According to DFT-PBEsol, rhombohedral BiRuO3 (space group #161) has a formation energy from the elements of -1.2 eV/atom.
According to DFT (r2SCAN), orthorhombic Hf5Zr2N7 (space group #71) (remark: doubtful: it includes the strain energy of another functional's geometry) has a formation energy from the elements of -2.0 eV/atom.
At the DFT-PBEsol level, trigonal AuCuSb2 (space group #164) shows a formation energy from the elements of 0.0 eV/atom.
According to DFT-PBE, rhombohedral SnGeSTe (space group #160) (remark: doubtful: it includes the strain energy of another functional's geometry) has a formation energy from the elements of -0.2 eV/atom.